At the r²SCAN level, gallium replacing silicon adjacent to arsenic replacing silicon in 4H-SiC (space group P63mc, No. 186) (4H stacking, defect charge 0, Si site with 4×C at 1.88 to 1.89 Å plus Si site with 4×C at 1.89 to 1.90 Å) (remark: such values missed their lab check) shows an initial-state Si 2p binding-energy shift from the perfect crystal (mean over 2 atoms 3.4 Å from the defect's centre) of -0.19 eV, an initial-state Si 2p binding-energy shift from the perfect crystal (mean over 2 atoms 4.1 Å from the defect's centre) of -0.22 eV and an initial-state Si 2p binding-energy shift from the perfect crystal (mean over 2 atoms 4.4 Å from the defect's centre) of -0.22 eV.